First-principles data

1. Al3InN3P (Pm, monoclinic), -0.75% (001) biaxial strain: DFT (r2SCAN) atomic volume 13.6 Å^3/atom